Formula, Symmetry, Case, Theory, Result
ordered Hf0.25Zr0.75Se2, "P-4m2, tetragonal", under 1.5 GPa pressure, LDA, unit cell dimension a 4.527 Å; c lattice constant 13.05 Å; ρ 6.732 g/cm^3; mean nearest-neighbor separation 2.639 Å; shortest Hf nearest-neighbour distance 2.631 Å; longest Hf–X distance (X = first-shell neighbor) 2.953 Å
PdNi3Si2, "P-3m1, trigonal", under 1.5 GPa pressure, PBE, unit cell dimension a 3.944 Å; c lattice constant 5.275 Å; ρ 7.915 g/cm^3; mean nearest-neighbor separation 2.386 Å; shortest Si nearest-neighbour distance 2.277 Å; longest Si–X distance (X = first-shell neighbor) 2.854 Å
TaNBr, Cmmm, at 16 GPa, PBE, unit cell dimension a 6.613 Å; unit-cell edge length b 9.277 Å; c lattice constant 3.101 Å; ρ 9.597 g/cm^3; mean nearest-neighbor separation 2.188 Å; shortest Ta nearest-neighbour distance 1.977 Å
Ti4ZnSnN2, P-6m2, +1% biaxial strain in the (0001) plane, LDA, unit cell dimension a 3.049 Å; c lattice constant 13.11 Å; ρ 6.351 g/cm^3; mean nearest-neighbor separation 2.251 Å; shortest N nearest-neighbour distance 2.055 Å; longest N–X distance (X = first-shell neighbor) 2.079 Å
CdZn4Te5, I-4m2, +1% biaxial strain in the (001) plane, PBE, unit cell dimension a 4.475 Å; c lattice constant 31.03 Å; ρ 5.408 g/cm^3; mean nearest-neighbor separation 2.708 Å; shortest Te nearest-neighbour distance 2.690 Å; longest Te–X distance (X = first-shell neighbor) 2.843 Å
ordered CdS0.25Se0.25Te0.5, "Pm, monoclinic", under 0.5 GPa pressure, PBE, unit cell dimension a 7.314 Å; unit-cell edge length b 4.465 Å; c lattice constant 7.734 Å; ρ 5.363 g/cm^3; mean nearest-neighbor separation 2.666 Å; shortest Cd nearest-neighbour distance 2.562 Å
HfNb3S8, "P4/mmm, tetragonal", under 5 GPa pressure, PBEsol, unit cell dimension a 4.210 Å; c lattice constant 11.82 Å; ρ 5.656 g/cm^3; mean nearest-neighbor separation 2.562 Å; mean distance d_avg of the 8 nearest atoms from the Nb site 2.561 Å
Si2CGe, "P-6m2, hexagonal", under 1 GPa pressure, rVV10, unit cell dimension a 3.638 Å; c lattice constant 7.324 Å; ρ 2.785 g/cm^3; mean nearest-neighbor separation 2.101 Å; shortest Ge nearest-neighbour distance 2.101 Å; longest Ge–X distance (X = first-shell neighbor) 2.101 Å